Computed values

- NaSmMo2O8 in I-4: hybrid DFT (HSE06) ρ_calc 5.18 g/cc, E_hull (compound itself excluded from the hull) -32 meV/atom
- Sc4Bi3Se in Cmmm, compare: mixture: PBEsol against the same mixture relaxed again PBEsol energy relative to the mixture of competing phases 39 meV/atom
- Sb3SeS3 in P-1, no. 2: r2SCAN+rVV10 ωp,a 4.15 eV, intraband plasma frequency for b-axis polarisation 1.56 eV, ħω_p,c 0.95 eV, free-carrier plasma frequency along the direction where it is highest 4.15 eV
- AlY3O6 in Pnnm, no. 58: DFT (r2SCAN) shear modulus of elasticity 93 GPa, Young's modulus of elasticity 239 GPa